DFT results

With GGA-PBEsol, we obtain for a Cd_Au center in Nb2AuC (space group R-3m) (site fraction 1/7) a substitution energy of 0.35 eV. With HSE, we obtain for P substituting for As in SrRh6GeAs3 (space group P-6m2) (1 in 9) a substitution energy of -0.31 eV. With SG4, we obtain for a Sb_Sn center (site 1 of 2) in Au3In4Sn2 (space group P3m1) (site fraction 1/8) (remark: doubtful) a substitution energy of 0.42 eV. With PET-OMat-S (machine-learned potential), we obtain for Sb substituting for Sn (next to 3 S and 3 Se) in NbSn4S8Se2 (space group P-3m1) (1 in 16) (remark: doubtful: it includes the strain energy of another functional's geometry) a substitution energy of 0.76 eV. Calculations on Al substituting for Sn in SnGe3 (space group R-3m) (1 in 8) with BEEF-vdW (remark: doubtful: it includes the strain energy of another functional's geometry) yield a substitution energy of -0.02 eV. Calculations on a Zn_Si center in CaLa2Si2 (space group P4/mbm) (site fraction 1/12) with r²SCAN yield a substitution energy of 1.46 eV. Calculations on a Ta_Lu center in zircon-type lutetium vanadate (site fraction 1/6) with GGA-PBEsol (remark: doubtful) yield a substitution energy of 4.17 eV. Calculations on a Cu_Mg center (site 3 of 3) in Mg2Pt3Al (space group Cmmm) (site fraction 1/12) with GGA-PBEsol yield a substitution energy of 1.00 eV.